DFT results

Li2InFeS4 (space group F222, orthorhombic) by DFT-PBE -> total magnetic moment per atom 0.0 Bohr magnetons per atom
Ca2TiRuO6 (space group I4/m, tetragonal) by PBE+rVV10L -> total magnetic moment per atom 0.2 Bohr magnetons per atom
ReFePdNi5 (space group P4/mmm, tetragonal) by DFT-PBEsol -> total magnetic moment per atom 0.6 Bohr magnetons per atom
monoclinic MnV2O6, -3% biaxial strain parallel to (010) by DFT-PBEsol -> total magnetic moment per atom 0.6 Bohr magnetons per atom